Task: estimate the evGW0@r2SCAN result for monoclinic SnSSe in P21/m, no. 11.
Answer: theoretical smallest direct gap 1.926 eV

Task: estimate the HSE06 hybrid DFT result for Sr2Hf3O8 in C2/m (at 1.5 GPa).
Answer: theoretical smallest direct gap 6.184 eV

Task: estimate the HSE06 hybrid DFT result for MgBi4O8 in P-1 (+2% biaxial strain in the (001) plane).
Answer: theoretical smallest direct gap 2.077 eV, energy relative to the unstrained cell 6.009 meV/atom and mean in-plane stress, positive in tension 3.071 GPa

Task: estimate the DSH result for monoclinic MgCa3PSbI2 in Pm, no. 6.
Answer: theoretical smallest direct gap 1.799 eV